Calculated properties

r²SCAN run on amorphous La78Hf14Zr8 oxynitride with 20% N (remark: a learned potential made the glass) finished: static dielectric constant = 26.1
r2SCAN with HSE06's shift run on amorphous Si69P21Al10 oxide (remark: a learned potential made the glass) finished: calculated Tauc gap = 7.43 eV, refractive index at 633 nm = 1.486
r2SCAN+rVV10 run on amorphous Si24.8K9.5Ge3.8O61.9 (remark: a learned potential made the glass) finished: density = 2.468 g/cm³, Young's modulus = 47.9 GPa, mean coordination of the cations = 4.64, mean bond length = 2.067 Å, formation energy = -2.74 eV/atom
r2SCAN+rVV10 run on amorphous Si18.2Al10.5Y7.6O63.6 (remark: a learned potential made the glass) finished: density = 3.245 g/cm³, Young's modulus = 95.2 GPa, mean coordination of the cations = 4.68, mean bond length = 1.879 Å, formation energy = -3.22 eV/atom
r2SCAN with HSE06's shift run on amorphous AsSe (remark: a learned potential made the glass) finished: refractive index at 1550 nm = 3.058
r²SCAN run on amorphous SiCaBOx (Si:Ca:B = 50:29:21) (remark: a learned potential made the glass) finished: static dielectric constant = 6.25
r2SCAN with HSE06's shift run on amorphous Si19.9Ca11.6B8.4O52.3N7.8 (remark: a learned potential made the glass) finished: calculated Tauc gap = 5.77 eV, refractive index at 633 nm = 1.636
r²SCAN run on amorphous Hf32.8Lu4.7Al2O30.3N30.3 (remark: a learned potential made the glass) finished: static dielectric constant = 24.0
r²SCAN run on amorphous Ti16Ta8.3Zr7.7O68.1 (remark: a learned potential made the glass) finished: static dielectric constant = 24.4
r2SCAN with HSE06's shift run on amorphous Si19B8.4K7.6P3O62 (remark: a learned potential made the glass) finished: calculated Tauc gap = 6.96 eV, refractive index at 633 nm = 1.458
r2SCAN with HSE06's shift run on amorphous GeSbSeS (atomic ratio Ge:Sb:Se:S = 23:21:26:30) (remark: a learned potential made the glass; this method failed a lab check: Tauc gap, between like materials) finished: calculated Tauc gap = 1.41 eV
r²SCAN run on amorphous W55B35Ir10 (remark: a learned potential made the glass) finished: density = 16.41 g/cm³, mean coordination = 11.4, mean bond length = 2.600 Å, formation energy = 0.0325 eV/atom
r²SCAN run on amorphous Si18.2B14.5Al3.6O63.6 (remark: a learned potential made the glass) finished: static dielectric constant = 3.73
r2SCAN with HSE06's shift run on amorphous GaGeSe (atomic ratio Ga:Ge:Se = 26:42:32) (remark: a learned potential made the glass; this method failed a lab check: Tauc gap, between like materials) finished: calculated Tauc gap = 0.822 eV
r²SCAN run on amorphous GeSbTeS (atomic ratio Ge:Sb:Te:S = 24:8:18:50) (remark: a learned potential made the glass) finished: static dielectric constant = 10.2
r²SCAN run on amorphous CuZrTaB (atomic ratio Cu:Zr:Ta:B = 31:19:18:32) (remark: a learned potential made the glass) finished: density = 9.208 g/cm³, mean coordination = 11.2, mean bond length = 2.617 Å, formation energy = -0.188 eV/atom
r²SCAN run on amorphous Zr19.8La11.5Hf8.3O33.8N26.5 (remark: a learned potential made the glass) finished: static dielectric constant = 28.3
r²SCAN run on amorphous Si76Zr16B8 oxide (remark: a learned potential made the glass) finished: static dielectric constant = 5.37
r²SCAN run on amorphous Ga17.3Ge9.8W6.8O66 (remark: a learned potential made the glass) finished: static dielectric constant = 9.06
r2SCAN+rVV10 run on amorphous Ta50Bi30Ti20 oxide (remark: a learned potential made the glass) finished: density = 7.528 g/cm³, Young's modulus = 79.4 GPa, mean coordination of the cations = 5.69, mean bond length = 2.070 Å, formation energy = -2.69 eV/atom
a learned potential run on amorphous GaGeAsS (atomic ratio Ga:Ge:As:S = 11:18:27:44) finished: density = 3.627 g/cm³, number density = 39.65 atoms/nm³, mean coordination = 2.909
r2SCAN with HSE06's shift run on amorphous AsSeS (atomic ratio As:Se:S = 45:5:50) (remark: a learned potential made the glass) finished: refractive index at 1550 nm = 2.565
r2SCAN+D3 run on amorphous GeAsSbSe (atomic ratio Ge:As:Sb:Se = 11.5:24:13:51.5) (remark: a learned potential made the glass) finished: formation energy = -0.0908 eV/atom
r²SCAN run on amorphous Si90B10 oxide (remark: a learned potential made the glass) finished: static dielectric constant = 3.63
r2SCAN+rVV10 run on amorphous Si18B16.2Zr1.8O64 (remark: a learned potential made the glass) finished: density = 2.250 g/cm³, Young's modulus = 47.8 GPa, mean coordination of the cations = 3.59, mean bond length = 1.550 Å, formation energy = -2.82 eV/atom
r2SCAN+rVV10 run on amorphous As40Te33Se27 (remark: a learned potential made the glass) finished: density = 4.987 g/cm³, Young's modulus = 17.0 GPa, mean coordination = 2.42, mean bond length = 2.554 Å, formation energy = 0.0504 eV/atom
r2SCAN+rVV10 run on amorphous BCN (atomic ratio B:C:N = 5:90:5, mass density 3.057 g cm⁻³) (remark: a learned potential made the glass) finished: Young's modulus = 668 GPa, mean coordination = 3.72, mean bond length = 1.536 Å, formation energy = 0.545 eV/atom, pressure = 4.1 GPa
r²SCAN run on amorphous GeSbS (atomic ratio Ge:Sb:S = 35:15:50) (remark: a learned potential made the glass) finished: static dielectric constant = 14.9
r2SCAN with HSE06's shift run on amorphous SiLaTiYOx (Si:La:Ti:Y = 62:17:16:5) (remark: a learned potential made the glass) finished: calculated Tauc gap = 4.45 eV, refractive index at 633 nm = 1.742
r²SCAN run on amorphous Ti71Al20Nb9 oxide (remark: a learned potential made the glass) finished: static dielectric constant = 24.7
r2SCAN+rVV10 run on amorphous GeSbTeS (atomic ratio Ge:Sb:Te:S = 20:5:27:48) (remark: a learned potential made the glass) finished: density = 3.828 g/cm³, Young's modulus = 16.1 GPa, mean coordination = 2.48, mean bond length = 2.392 Å, formation energy = -0.152 eV/atom
HSE06 run on amorphous GeTe (atomic ratio Ge:Te = 35:65) (remark: a learned potential made the glass) finished: calculated gap without tail states = 1.21 eV